## W2MoSi6 [C222], biaxial ε∥ = -1.2%, (010) plane
HSEsol results
calculated min. direct gap: 0.929 eV

## In2Ga2P3As [R3m], biaxial ε∥ = +3%, (0001) plane
HSE06 results
calculated min. direct gap: 0.816 eV